ordered Ga$_{0.75}$Al$_{0.25}$Sb in Pm, no. 6; PET-OMAD-S (machine-learned potential); V/N 28.7 A^3/atom
MoZrS$_4$ in P-6m2, no. 187; GFN1-xTB (tight binding) (remark: doubtful: it relaxed to a cell whose proportions differ from the given one's by over 8%; without LO-TO splitting); maximum zone-center phonon frequency (no LO-TO splitting) 364 cm-1
SnAu$_2$MgSe$_4$ in C2/m, no. 12; PET-OMAD-S (machine-learned potential); bulk modulus 53 GPa
GeSSe, 2D sheet; DFT (PBEsol) (remark: doubtful); electron affinity 5.90 eV